Calculated properties

Calculations on the N self-interstitial (N(i)) in zinc-blende boron nitride (charge 0, spin 1/2, about D2 symmetry, nucleus: B with 4 N at 1.56 to 1.59 Å, 2.84 Å from the atom with the most spin, mean of 4 alike) with HSE06 (remark: in a test radical the isotropic part was over 25% off the all-electron value) yield an isotropic hyperfine parameter a for ¹¹B of 0.61 MHz and a dipolar hyperfine coupling T of ¹¹B (A∥ = a_iso + 2T) of 0.83 MHz.